Cl on O's site next to N on O's site in monoclinic ZrO2 (space group P21/c) (charge -1, spin 1/2, on the O site with 4 Zr at a mean 2.21 Å and the O site with 3 Zr at a mean 2.09 Å, about C1 symmetry) was studied in HSE, where its total spin population on the Cl atoms equals 0.01 electrons, its total spin population on the N atoms equals 0.00 electrons, its total spin population on the O atoms equals 0.28 electrons and its total spin population on the Zr atoms equals 0.71 electrons.
Within HSE06 on r2SCAN geometries, an O atom (bonded to 2 In and 1 Ga; 3.42 Å from the defect) at interstitial H (charge -1; as H on metal; nearest metals Ga at 1.9 Å, In at 1.9 Å, Ga at 3.0 Å, Ga at 3.2 Å and Ga at 3.3 Å) in amorphous In-Ga-Zn oxide (In:Ga:Zn = 2:3:1) (remark: such values missed their lab check; a learned potential made the glass; usually not the lowest form at this charge) is found to have a ¹⁷O quadrupole coupling constant (C_Q) of 2.98 MHz.
Within RPBE//r2SCAN+rVV10, the reaction Hf(NMe2)* + F* + Ga(NMe2)3(g) → Hf(NMe2)2* + GaF(NMe2)2(g) at a top Hf atom (originally bonded to 6 F) on amorphous form of HfOF2 (1.39 nm² cell) (remark: not checked against measurements; one site of one small amorphous model) is found to have an energy of reaction for ligand uptake of 0.81 eV.
Within HSE, C on O's site next to F on O's site in α-quartz SiO2 (space group P3221) (net spin 1 μB at charge 0 and 0 μB at charge -1) (remark: such values missed their lab check) is found to have an E_rel (q = 0, from the q = -1 geometry) of 1.17 eV, a Huang–Rhys factor S for relaxation in charge state 0 from the geometry of charge state -1 of 19, an effective phonon energy ħΩ in charge state 0, along the 0/-1 configuration coordinate of 52 meV, an E_rel (q = -1, from the q = 0 geometry) of 1.20 eV, a Huang–Rhys factor S for relaxation in charge state -1 from the geometry of charge state 0 of 18 and an effective phonon energy ħΩ in charge state -1, along the 0/-1 configuration coordinate of 55 meV.
A nearest-neighbor Zn_Ga–Vac_As pair in GaAs (net spin 0 μB at charge 0 and 1 μB at charge -1, in a metastable form at charge 0) was studied in r²SCAN (remark: one charge is never the lowest (negative U)), where its offset ΔQ of the potential energy curve minima for charge states 0 and -1 equals 5.44 amu^½ Å and its largest shift in atomic position between the relaxed 0 and -1 charge states equals 0.60 Å.
Within r²SCAN, scandium and molybdenum co-doped tetragonal-phase ZrO2 (P42/nmc), at 12.5% and 6.25% of cation sites, respectively (stress-free, one quasi-random Zr26Sc4Mo2O64 cell) (remark: the same calculation in r2SCAN+rVV10 missed its lab check) is found to have a ΔE relative to the polar Pca2_1 phase of -3.5 meV per formula unit.
A surface Cu atom (bonded to H and O, and to C of the adsorbate; 0.6 Å below the adsorbate-free surface's top heavy atom) beside reacted AlEt3 (split into C4H10Al (on Cu and O) and C2H5O (with O from the slab, with no bond to the surface)) on clean Cu2O(111) slab (coverage 0.81 per nm²) was studied in r2SCAN ΔSCF on r2SCAN+rVV10 geometries (remark: its lab check passed, but had no case like this; another termination may be more stable; the surface is metastable, as it has a lower form; its calibration, in a metal, may not carry over; other products may be lower; less sure for a transition metal in a compound), where its Cu 2p3/2 BE (vs. E_vac of the adsorbate-free surface, one-point calibration to experiment) equals 938.01 eV.
Within r²SCAN, S on C's site next to a vacancy of Si in 4H-SiC (space group P63mc) (in its lowest form at each charge) (remark: not checked against measurements) is found to have a trace of the relaxation volume tensor for q = -1, E_F at the VBM of 8.0 Å^3, a relaxation volume ΔV_rel of the -1 charge state, Fermi energy at the conduction band edge of 7.7 Å^3, a change in formation energy per unit tensile biaxial strain in the (001) plane for charge state -1 with the Fermi level at the valence band maximum of -136 meV/%, a dE_f/dε for uniaxial stress ∥ [100] (ε > 0 in tension, q = -1, E_F = E_VBM, min. over orientations) of -65 meV/% and a maximum strain derivative of the defect formation energy over orientations, uniaxial tension along [100], charge state -1, Fermi level at the VBM of -39 meV/%.
Within HSE, Ti_Ga point defect close to the interface of amorphous HfO2 on amorphous InGa3Zn2O8 (0.5 Å into the amorphous InGa3Zn2O8 from interface 2, at a site bonded to 4 O) (remark: one site in one model) is found to have a spin-only total magnetic moment of the supercell, charge state 0 of 1 μB, a d_min of the Ti atom (bond to O, q = 0) of 1.864 Å, an IAO-based partial atomic charge on Ti at total charge 0 of 1.42 e and a largest Hirshfeld atomic magnetic moment, on Ti, in charge state 0 of 0.87 μB.
An O atom (bonded to 3 In and 1 Zn; to 4 In and 1 Zn without the defect; 2.73 Å from the defect) at an O vacancy (charge +2; the missing O was bonded to 4 In; nearest metals In at 2.2 Å, In at 2.3 Å, In at 2.4 Å, In at 2.8 Å and Zn at 3.2 Å) in amorphous In-Zn-O with In:Zn = 1:1 was studied in r²SCAN (remark: such values missed their lab check; a learned potential made the glass), where its ¹⁷O quadrupole coupling constant (C_Q) equals -2.90 MHz and its asymmetry parameter η of the electric field gradient tensor equals 0.53.
Within HSE06 ΔSCF on r2SCAN+rVV10 geometries, a surface Hf atom (bonded to 6 O, and to O of the adsorbate; 1.6 Å below the adsorbate-free surface's top heavy atom) beside the adsorbed product of the step O-H* + O-AlMe(OiPr)* → (O)2Al(OiPr)* + CH4 (earlier: AlMe2(OiPr) monomer binds at O-H and loses Me as CH4) on hydroxylated monoclinic HfO2(-111), with 2.3 terminal OH and 2.3 bridging OH per nm² (coverage 0.76 per nm²) (remark: its lab check passed, but had no case like this; the product may have lower forms; less sure for a transition metal in a compound) is found to have a Hf 4f7/2 binding energy shift relative to the substrate peak of 0.29 eV.
An O atom (bonded to 3 In and 1 Ga; 3.87 Å from the defect) at interstitial H (charge -1; as H on metal; nearest metals In at 1.8 Å, In at 2.0 Å, Zn at 2.4 Å, Zn at 2.7 Å and In at 3.2 Å) in amorphous In-Ga-Zn oxide (In:Ga:Zn = 2:1:2) was studied in r²SCAN (remark: such values missed their lab check; a learned potential made the glass; usually not the lowest form at this charge), where its ¹⁷O quadrupole coupling constant (C_Q) equals 2.56 MHz and its asymmetry parameter η of the electric field gradient tensor equals 0.28.